Compound & Space group & Case & Method & Remark & Result \\
\hline
wurtzite AlN & - & point defect Mn(i) & DD-RSH-CAM & a lower state may be missing; this method missed its lab check on levels & no-phonon line energy for hole trapping by the defect in charge state +1 4.45 eV; reorganisation energy λ for hole capture by a centre of charge +1 0.77 eV; average vibrational quantum for hole capture by a center of charge +1 91 meV; lower bound on the Huang–Rhys factor S for hole capture in charge state +1 8.5; classical barrier height Eb for nonradiative h⁺ capture at q = +1 4.37 eV; emission peak energy for radiative hole capture in charge state +1 3.68 eV \\
Mo & Im-3m & r2SCAN structure & DFT (r2SCAN) & - & mean Fermi velocity vF 9.56 ×10⁵ m/s \\
gaseous IrCp(CO)(CNMe) & - & name: carbonyl(cyclopentadienyl)(methyl isocyanide)iridium & B2GP-PLYP-D3(BJ)//ωB97X-D3(BJ) & not checked against measurements; the ion is at best metastable & vertical detachment energy of the anion 1.07 eV \\
free-standing fluorite (Fm-3m) CeO2(110) slab with 5 cation layers & - & bare & r²SCAN+rVV10 & this method missed its lab check & relative change in interlayer spacing from the bulk value for cation layers 1 and 2 (layer 1 at the surface, mean of the two faces) -12.0 %; relative change in interlayer spacing from the bulk value for cation layers 2 and 3 (layer 1 at the surface, mean of the two faces) 4.0 % \\
amorphous indium gallium zinc oxide with an atomic ratio of In:Ga:Zn = 3:1:2 & - & Zn atom (bonded to 4 O; 3.89 Å from the defect) at interstitial H (charge -1; as H on metal; nearest metals In at 1.8 Å, Ga at 2.2 Å, Zn at 2.3 Å, In at 3.1 Å and In at 3.3 Å) & DFT (r2SCAN) & such values missed their lab check; a learned potential made the glass; usually not the lowest form at this charge & ⁶⁷Zn C_Q 25.3 MHz; asymmetry parameter η of the electric field gradient tensor 0.30 \\
non-crystalline InGaZnO4 formed by cooling at 3 kelvin per picosecond & - & O atom (bonded to 2 In and 2 Zn; 3.83 Å from the defect) at interstitial H (charge -1; as a hydroxyl; nearest metals Ga at 2.4 Å, Ga at 2.4 Å, Zn at 2.5 Å, In at 3.1 Å and In at 3.2 Å) & LAK on r²SCAN geometries & such values missed their lab check; a learned potential made the glass; metals trap two of the electrons, and in HSE06 such forms are almost never as stable as charge +1; includes a lasting rearrangement of the glass; the sign means little, as η is near 1 & ¹⁷O QCC (C_Q) -2.74 MHz \\
monoclinic Al7 B1 N8 & Cm & point defect P(i), an ordered alloy & DD-RSH-CAM & a lower state may be missing; a charge may not be stable; this method missed its lab check & (+/0) thermodynamic transition level above the valence band edge 3.61 eV; donor ionization energy (+/0) 2.31 eV; acceptor ionization energy (0/-) 3.72 eV; (0/-) thermodynamic transition level below the conduction band edge 2.19 eV \\
hydroxylated α-cristobalite SiO2(101) (4.9 single silanols/nm²) & - & reaction OH* + BuSH → SBu* + H2O (BuSH = butanethiol), 1.63 nm² cell & optB88-vdW//r²SCAN+rVV10 & r2SCAN+rVV10 missed its lab check on barriers & activation barrier from the adsorbed state 1.57 eV; ΔETS (vs. separated reactants) 0.73 eV \\
Co_6 adsorbed on the (2×2) O(hcp)/Ru(0001) surface at 0.25 ML O coverage & - & lowest form found, unreacted with the surface & RPBE & the same calculation in r2SCAN+rVV10 missed its lab check; a much lower form may have been missed; a larger cell may hold a lower, longer shape; rests on an intact structure that is metastable against reacting with the surface & Eb/n relative to isolated adatoms (positive = attractive) 0.64 eV; E_detach (one atom to an isolated adatom) 0.63 eV; E/atom above the bulk metal 0.92 eV; binding energy per atom relative to free atoms (positive = bound) 3.43 eV; splitting energy into 4-atom + 2-atom adsorbed clusters 0.85 eV; splitting energy into 3-atom + 3-atom adsorbed clusters 0.34 eV \\
bare Mo(110) surface relative to amorphous SiO2 with 4.1 OH nm⁻² & - & initial uptake of MoCl5 after the inhibitor pentanenitrile (100 Pa; a full layer wherever it stays), precursor at 10 Pa & transition-state theory on r²SCAN+rVV10 (no better than guessing on published processes) & this method missed its lab check on sticking probabilities; first steps on ideal surfaces, not a film's selectivity; one patch of a glass that a learned potential made; the limits are for a further step that takes 1 s or no time; the slab has a lower form; this approach missed its lab check on selectivity; uptake on Mo(110) may be too high; uptake on SiO2 may be too low & lower bound on the base-10 logarithm of the uptake rate on Mo(110) relative to SiO2 at 550 °C -0.7; upper limit of log10(R_Mo(110)/R_SiO2) for uptake at 550 °C 2.2 \\
the transition state of the gas-phase reaction Ru(tmm)(CO)2 + HOSiH2OSiH2OH → RuH(OSiH2OSiH2OH)(tmm)(CO)2 & - & triplet path; second reactant: a molecular model of a pair of neighbouring silanols; surface modeled: silica; tmm: trimethylenemethane & ωB97X-D3(BJ) & - & absolute value of the imaginary frequency 1200 1/cm; net Hirshfeld charge on the first reactant moiety 0.28 e; Nα − Nβ on the first reactant fragment 1.71 \\
clean Si(001)-(2×1) & - & reaction Ge (adatom) + Si (top layer) → Ge (top layer) + Si (adatom) (an adatom's exchange into the top layer), 2.36 nm² cell & transition-state theory on HSE06-D3(BJ)//r²SCAN+rVV10 & not checked against measurements; a bare dimer is flat rather than buckled in some state; a structure isn't fully relaxed; its electronic state is in doubt; the path was followed in a higher electronic state & log10 of the rate coefficient for crossing the barrier, in s⁻¹, at 400 °C 6.6; log10 of the rate coefficient for crossing the barrier, in s⁻¹, at 600 °C 8.0; log10 of the rate coefficient for crossing the barrier, in s⁻¹, at 800 °C 8.9; log10 of the rate coefficient for crossing the barrier, in s⁻¹, at 1000 °C 9.5 \\